- the gas-phase dissociative ionization e⁻ + BMe3(NHMe2) → BMe3⁺ + HNMe2 + 2 e⁻: B2GP-PLYP-D3(BJ)//ωB97X-D3(BJ) (remark: not checked against measurements) thermochemical onset at 0 K 10.52 eV
- free-standing rock-salt (Fm-3m) GaN(110) slab with 10 cation layers, 2×2 lateral supercell (A = 50 Å²), top and bottom surfaces each carrying 5 H2O: LDA on r2SCAN+rVV10 geometries (remark: the same calculation in r2SCAN+rVV10 missed its lab check) surface formation energy (mean of both faces, relative to the crystal and free H2O at 0 K) -2.68 J/m2
- amorphous In-Ga-Zn-O (In:Ga:Zn = 3:1:2), O atom (bonded to 3 In and 1 Zn; 3.51 Å from the defect) at an O vacancy (charge 0; the missing O was bonded to 2 In, 1 Ga and 1 Zn; nearest metals In at 1.7 Å, Ga at 1.8 Å, In at 2.7 Å, Zn at 2.7 Å and Ga at 3.6 Å): r²SCAN (remark: not checked against measurements; a learned potential made the glass; with the core hole its sign may differ) initial-state O 1s core-level binding energy shift relative to the O average in the defect-free film -0.31 eV, O 1s binding energy shift in the initial-state approximation, relative to the same atom without the defect -0.02 eV
- monoclinic ZrO2 (space group P21/c), F on O's site next to Nb on Zr's site, charge +1, spin 1/2, on the O site with 3 Zr at a mean 2.09 Å, about C1 symmetry, nucleus: Zr with 7 O at 2.05 to 2.31 Å, 3.5 Å from the atom with the most spin: HSE06 ∫(ρ↑ − ρ↓) dV over the atom's Voronoi cell 0.003 electrons, local s-channel spin population (PAW-sphere projection) 0.001 electrons, d contribution to the site's PAW-sphere spin magnetisation 0.002 electrons
- (101)-oriented alpha-cristobalite SiO2 with 4.9 Q3 Si-OH surface sites per nm², band of the C-H stretch of CH bonded to two C and Ru (5 modes per cell) at the reacting site before the step O-Ru(C5H5)* + H2O → O-Ru(OH)* + CpH (earlier: RuCp2 binds at O-H and loses Cp as CpH), cell area 1.6 nm²: rev-vdW-DF2 average length of the bonds undergoing the stretching vibration 1.090 angstrom
- sapphire (Al2O3), Hf_Al-Mg_Al complex, charge +1, spin 1/2, about C1 symmetry, nucleus: Al with 6 O at 1.85 to 1.95 Å, 3.28 Å from the atom with the most spin: PBEsol on HSE06 geometries (remark: the isotropic part lacks core polarization) a_iso(²⁷Al) -7.53 MHz, ²⁷Al anisotropic hyperfine constant b (A∥ = a + 2b) 0.66 MHz
- rearranged form of amorphous HfO2 with F, then modified (O replaced by 2 F: 3.3 per nm²), recoil ejection of HfF from the surface, kick along the outward normal to the group HfF as a whole, which has 6 Hf-F bonds to the surface and whose Hf lies 1.82 Å below the highest atom, 1.19 nm² cell at 0 K: r2SCAN molecular dynamics (remark: not checked against measurements; it probably comes clear as an ion, and the cost of making it neutral is counted; may be off, as the trajectory didn't conserve energy well; a learned potential made the glass) outward translational energy of desorbed HfF5 (estimated, 15.9 eV recoil) 0.06 eV
- (111) face of bare silver, ordered monolayer of the carboxylic acid C7H6O2 (R-COOH → RCOO* + ½ H2, R = phenyl), Γ = 3.47 molecules nm⁻², 1/cell: optB88-vdW on rev-vdW-DF2 geometries (remark: not checked against measurements) monolayer formation energy per molecule from the uncoated substrate and the vapor (negative values favorable) -0.69 eV
- the aqueous cleavage of the Ga-O bond of Ga(OH)2(H2O)-OGa(OH)2(H2O) (a cluster model of Ga2O3) by two HF, 3 further explicit waters, etchant at 1 mol/L, its parts already together, a path on which the metal first binds the new group: ωB97M-V/C-PCM//B3LYP-D4 (remark: this method missed its lab check; includes the metal's uptake of water; the metal may hold too few waters; forms with a further bridge, which can be much lower, were left out) Gibbs energy change ΔG for forming the prereaction complex from the separated reactants at 25 °C -36.2 kJ mol⁻¹, activation free energy from the separated reactants to the first transition state (Ga–F bond formation) at 25 °C -16.3 kJ mol⁻¹, ΔG of the first intermediate (bond unbroken, new non-aqua ligand on the metal) vs. separated reactants at 25 °C -68.6 kJ mol⁻¹, Gibbs energy at 25 °C of the second transition state, where the gallium–fluorine bond forms, referenced to infinitely separated reactants -40.0 kJ mol⁻¹, TS3 free energy vs. free reactants (Ga-O bond rupture, 25 °C) -44.7 kJ mol⁻¹
- bare β-Ga2O3(010), Cl atom (in BCl2; bonded to B, and to Ga of the surface) of reacted BCl3 (split into BCl2 (on Ga and O) and Cl (on Ga)), coverage 0.73 per nm²: PBEsol ΔSCF on r2SCAN+rVV10 geometries (remark: not checked against measurements; the surface is metastable, as it has a lower form; other products may be lower) Cl 2p3/2 binding energy shift relative to Cl bonded to B in gas-phase BCl3 -1.12 eV
- SiH3N(CH3)2* → SiH2N(CH3)2* + H* on Si-terminated RhSi(011) (MnP type, b < a < c) with 20.2 Rh nm⁻² preadsorbed, surface cell area 1.58 nm²: rev-vdW-DF2 (remark: this method missed its lab check on clean surfaces' barriers; the path may rise further; only an estimate, as no saddle converged; a reactant or product has no intact minimum) transition-state energy referenced to the vapour-phase reactant -0.53 eV
- Ag diffusion along the coincidence interface of Cu(111) with C-terminated 3C-SiC(-1-1-1), periodic interface cell with 13:9 surface cells, 13.9° between the lattices, SiC strain -1.4% × -1.4%: RPBE (remark: the same calculation in r2SCAN missed its lab check; an idealized interface) segregation energy from the Cu lattice interior, most stable bulk site as reference (negative = stable segregation) -0.09 eV